First-principles data

Crystal & Symmetry & Functional & E_form [eV/atom] & experiment \\
\hline
Cs2CuAuS3 & Pmma & r2SCAN & -0.76 & - \\
Mg4Te5Zn & I-4 & r2SCAN+rVV10 & -0.92 & - \\
AsTl & Fm-3m & r2SCAN & 0.20 & - \\
Fe3IrN & Pm-3m & PBE & -0.02 & - \\
MnZnGaGe2 & Cmme & r2SCAN & 0.05 & - \\
F3Sb & Ama2 & r2SCAN+D3 & -2.49 & formation enthalpy = -915.5 kJ/mol (orthorhombic, 298 K) \\
AlBaBeI7 & P21 & r2SCAN+rVV10 & -1.06 & - \\
Ac2AlO6Y & Fm-3m & r2SCAN & -3.57 & - \\
Cs2MgH4 & Pnma & r2SCAN+rVV10 & -0.35 & - \\
BaP3Zr2 & P-3m1 & r2SCAN & -1.42 & - \\
AsLaTe & Pnma & r2SCAN+D4 & -1.52 & - \\
AsPtSr & P63/mmc & r2SCAN+rVV10 & -1.13 & - \\
Ba2N3 & P-1 & r2SCAN+rVV10 & -0.69 & - \\
CrO4PrSr & I4mm & r2SCAN & -3.12 & - \\
NaLiS & P4/nmm & r2SCAN & -1.40 & - \\
BOsSr & P4/nmm & r2SCAN+rVV10 & -0.20 & - \\
SrSnGeSe4 & P21 & r2SCAN+rVV10 & -0.92 & - \\
CuKS2Zn & I-4m2 & r2SCAN+rVV10 & -0.91 & - \\
AgLuTe2 & P-421m & r2SCAN+rVV10 & -0.99 & - \\
CdMgSr6 & P4/mmm & r2SCAN & -0.09 & - \\
Na4Mo3O10Cl2 & Fmm2 & r2SCAN & -2.08 & - \\
Hg4Pd5Sb & P4/mmm & PBEsol & -0.26 & - \\
Y2PtCu & Fm-3m & r2SCAN & -0.78 & - \\
CaPbBr4 & P21/c & rev-vdW-DF2 & -1.49 & - \\